{"compound": "Al(N(CH3)2)2(CH3) adsorbed on Al-terminated Al3Ta(110)", "method": "detailed balance with unit sticking on optB88-vdW//rev-vdW-DF2", "remark": "the same calculation in rev-vdW-DF2 missed its lab check on binding energies", "log10(k_des/s⁻¹) at 200 °C": -9.4, "log10(k_des/s⁻¹) at 300 °C": -4.2, "log10(k_des/s⁻¹) at 400 °C": -0.5}
{"compound": "WOCl adsorbed on Si-terminated tetragonal WSi2(112)", "method": "detailed balance with unit sticking on RPBE//rev-vdW-DF2", "remark": "the same calculation in rev-vdW-DF2 missed its lab check on binding energies", "log10(k_des/s⁻¹) at 200 °C": -33.4, "log10(k_des/s⁻¹) at 300 °C": -24.4, "log10(k_des/s⁻¹) at 400 °C": -18.0}